Simulation summary

[r2SCAN+rVV10] triclinic CsZn4Ga3Al2Te3Se9 (No. 1), (101) surface plane: surface energy per unit area = 0.56 J m⁻²
[r2SCAN+U+rVV10] triclinic Na4Fe5O10 (No. 2), (001) surface plane: surface energy per unit area = 0.78 J m⁻²
[r2SCAN] Zr3TiO (Pm-3m), (100) surface: surface energy per unit area = 1.63 J m⁻²
[r2SCAN] TbGa3 (P63/mmc), (0001) surface: surface energy per unit area = 1.19 J m⁻²